First-principles data

## alpha-cristobalite GeO2, Ag-for-Ge substitution, sublattice concentration 1/8
HSE06 results
remark: doubtful: it includes the strain energy of another functional's geometry
ΔE_sub: 9.0 eV

## SrPtPd2As (C2/m, #12), Ca-for-Sr substitution, sublattice concentration 1/6
r2SCAN results
ΔE_sub: 0.0 eV

## 4H-Ag (P63/mmc, #194), Bi substitutional (site 1 of 2), sublattice concentration 1/48
PET-OMAD-S (machine-learned potential) results
ΔE_sub: 0.5 eV

## Cu2CdSiS2Te2 (C2), As substituting for Te, 1 in 8
PET-OMat-S (machine-learned potential) results
ΔE_sub: 0.4 eV

## LaBiTe (P4/nmm, #129), P-for-Te substitution, sublattice concentration 1/8
TM results
remark: doubtful: it includes the strain energy of another functional's geometry
ΔE_sub: 1.7 eV

## SnSi5 (Cmc21, #36), In-for-Si substitution (site 2 of 5), sublattice concentration 1/30
OFR2 results
remark: doubtful: it includes the strain energy of another functional's geometry
ΔE_sub: 0.7 eV

## Cs2MgSnTe4 (I-42m), Rb substituting for Cs, 1 in 8
SevenNet-0 (machine-learned potential) results
ΔE_sub: 0.1 eV

## In7P6Sb (Cm, #8), Pb-for-In substitution (site 5 of 7), sublattice concentration 1/21
PBEsol results
ΔE_sub: 1.2 eV

## alpha′-CoFe, vanadium-for-Co substitution, sublattice concentration 1/16
PET-OMat-S (machine-learned potential) results
ΔE_sub: 0.0 eV

## RuIr2Cu2Al4 (C2, #5), Au-for-Ru substitution, sublattice concentration 1/4
PBEsol results
ΔE_sub: 0.1 eV

## ScBiRu2O6 (R3, #146), Al-for-Sc substitution, sublattice concentration 1/4
BLYP results
remark: doubtful: it includes the strain energy of another functional's geometry
ΔE_sub: 2.2 eV

## orthorhombic Cu2GeSe3, Sb-for-Se substitution (next to 3 Cu and 1 Ge), sublattice concentration 1/15
vdW-DF2 results
remark: doubtful: it includes the strain energy of another functional's geometry
ΔE_sub: 1.0 eV

## Ba2CuGa7 (C222, #21), Al-for-Ga substitution (site 1 of 5), sublattice concentration 1/21
r²SCAN+SOC results
remark: doubtful: it includes the strain energy of another functional's geometry
ΔE_sub: 0.1 eV

## ZnGeO3 (Pnma), Ag substituting for Zn, 1 in 8
SevenNet-0 (machine-learned potential) results
ΔE_sub: 3.1 eV

## tetradymite-type Sb2SeTe2, Ge-for-Sb substitution, sublattice concentration 1/14
r²SCAN+rVV10 results
ΔE_sub: 0.4 eV

## PtIn2 (Fm-3m, #225), Hf-for-In substitution, sublattice concentration 1/16
PBEsol results
remark: doubtful
ΔE_sub: -0.5 eV